Computed values

r2SCAN+D4 gives Ba4CaSe5 (I4/mmm) (on the lattice of Ba4CaTe5) a theoretical energy gap of 2.51 eV.
HSE06 hybrid DFT gives Y4GePTe2 (#10) a theoretical energy gap of 0.00 eV.
HSE06 hybrid DFT gives Ta2Mo3Ni (R-3m) (on the lattice of Ta2V3Ni) a theoretical energy gap of 0.00 eV.
DD-RSH-CAM gives ordered Li0.25Na0.75I (#121) a theoretical energy gap of 6.60 eV.
optB88-vdW predicts that HfAuAg2 (#139) has a theoretical energy gap of 0.00 eV.
HSE06 hybrid DFT gives MnCo2Ni2 (C2/m) a theoretical energy gap of 0.00 eV.
HSE06 hybrid DFT gives K2BaSnI6 (#146) (+1.6% uniaxial deformation along [11-20], cell otherwise fixed) a theoretical energy gap of 3.62 eV.
rVV10 predicts that L12 CrPd3 (#221) (remark: not the ground state) has a theoretical energy gap of 0.00 eV.
HSE06 hybrid DFT predicts that KErS2 (#166) (remark: not the ground state) has a theoretical energy gap of 3.22 eV.
GGA-PBEsol gives Mn2RuC6N6 (#162) (remark: not the ground state) a theoretical energy gap of 1.65 eV.
HSE06+D3(BJ) predicts that Ta2HfSnSe8 (#12) has a theoretical energy gap of 0.00 eV.
DD-RSH-CAM+SOC gives Bi3InS6 (R3m) a theoretical energy gap of 0.87 eV.
DD-RSH-CAM predicts that Cs2Na2TiTe4 (#21) has a theoretical energy gap of 3.01 eV.
SG4 gives BaInN (#129) a theoretical energy gap of 0.00 eV.
HSEsol gives Sr2CuZn (#160) a theoretical energy gap of 0.00 eV.
DFT-LDA predicts that ordered RbLiTe0.5Se0.5 (#74) (ε_[001] = +2%, uniaxial) has a theoretical energy gap of 2.20 eV.
HSEsol gives IrAlO4 (Cmmm) a theoretical energy gap of 0.00 eV.
HSE06 hybrid DFT gives ScPt5Si (#123) a theoretical energy gap of 0.00 eV.
GGA-PBEsol predicts that Nb3V3Al2 (#107) has a theoretical energy gap of 0.00 eV.
GW (G0W0@r2SCAN) predicts that BaMg2S3 (Immm) has a theoretical energy gap of 3.53 eV.
HSE06 hybrid DFT predicts that Ge4C (#160) (+1% equibiaxial strain in (0001)) has a theoretical energy gap of 0.00 eV.
PBEsol+DMFT predicts that Mn2CdSi (#123) has a theoretical energy gap of 0.00 eV.
BEEF-vdW predicts that Ru3CdSiGe (I4/mmm) has a theoretical energy gap of 0.00 eV.
GAM gives ordered Zn0.5Cd0.5AsP (#1) a theoretical energy gap of 0.49 eV.
B1WC gives Rb2SrO2 (#164) a theoretical energy gap of 1.17 eV.
HSE06 hybrid DFT predicts that TiRuGe (#187) has a theoretical energy gap of 0.00 eV.
HSE06 hybrid DFT predicts that NaBiF6 (P312) has a theoretical energy gap of 5.56 eV.
DFT-LDA predicts that Mg2YAu2 (#139) has a theoretical energy gap of 0.00 eV.
r2SCAN+D3(BJ)+SOC predicts that Ca2Rh6GaSnGe2 (#187) has a theoretical energy gap of 0.00 eV.
HISS predicts that TaTiC (#8) has a theoretical energy gap of 0.00 eV.
rev-vdW-DF2 predicts that ordered Ba0.5Ca0.5Te (#160) has a theoretical energy gap of 1.51 eV.
HSE03 predicts that Mg5Y (#10) has a theoretical energy gap of 0.00 eV.